DFT results

| crystal | system | theory | remark | mean energy of the Ce f level in the conduction band (above the valence band edge) [eV] | bottom of the Ce f level in the conduction band (above the valence band edge) [eV] | top of the Ce f level in the conduction band (above the valence band edge) [eV] | filling of the Ce f level in the conduction band [%] | share on Ce of the Ce f level in the conduction band [%] |
|---|---|---|---|---|---|---|---|---|
| rutile GeO2 (P42/mnm) with Ce on 2.08% of the Ge sites (7.5×10²⁰ cm⁻³) | periodic array of neutral dopants, at the undoped r2SCAN lattice, site symmetry mmm, no spin-orbit coupling | TASK on r²SCAN geometries | not checked against measurements; another form is close in energy, and other methods may prefer it | 3.68 | 3.50 | 3.81 | 0.0 | 90 |